DFT results

Al3AsSb2 [P3m1, no. 156]
functional: HSE06@PBE
calculated band gap: 1.06 eV

Ti5Mo2C3N4 [Cm, no. 8]
functional: GGA-PBE
calculated band gap: 0.00 eV

RhHgPb4 [I422, no. 97], +1.5% uniaxial strain along [100], other dimensions held
functional: SCAN
calculated band gap: 0.00 eV

calcite-type MnCO3
functional: B3LYP
calculated band gap: 5.43 eV

rock-salt CsCl, -1% uniaxial strain along [111]
functional: GGA-PBEsol
calculated band gap: 4.88 eV
experimental value: unstrained CsCl (Pm-3m): band gap = 8.2 eV

MgCdSe2 [P3m1]
functional: PBE0@PBE
calculated band gap: 2.94 eV

ordered Ga0.5Al0.5Sb [Cm, no. 8]
functional: HSE
calculated band gap: 1.14 eV

ordered Sb0.5P1.5Al [P3m1, no. 156]
functional: PBE+D3(BJ)
calculated band gap: 0.00 eV

Hf5GaSn3 [P63/mcm]
functional: GGA-PBE
calculated band gap: 0.00 eV

AgO4I [I-42m], -1% biaxial strain in the (001) plane
functional: HSE
calculated band gap: 1.60 eV
experimental value: unstrained AgO4I (I41/a): optical gap = 1.69 eV (powder, direct, UV-vis diffuse reflectance)

MgScSe2I [I-4m2, no. 119]
functional: PBEsol+SOC
calculated band gap: 1.62 eV

Au2AgSn [P-6m2], +2% biaxial strain in the (0001) plane, other dimensions held
functional: GGA-PBE
calculated band gap: 0.00 eV

LaLuO3 [P-3m1, no. 164]
functional: AM05
calculated band gap: 4.00 eV
experimental value: LaLuO3 (perovskite, Pnma): optical gap = 5.6 eV

smithsonite (ZnCO3) [R-3c], +3% biaxial strain in the (10-10) plane, other dimensions held
functional: GGA-PBEsol
calculated band gap: 3.37 eV

ordered PbZr0.5Ti0.5O3 [P4/mmm, no. 123], at 5 GPa, started as Cmmm
functional: HSE
calculated band gap: 3.35 eV

ordered In0.5Ga0.5P0.75Sb0.25 [P1, no. 1], on the lattice of In2Ga2As3Sb
functional: GGA-PBE
calculated band gap: 0.00 eV